We ran PBEsol on Ag2CuPO4 (P1) (+1.6% uniaxial strain along [001], other dimensions held) and found that its theoretical smallest direct gap is 0.966 eV.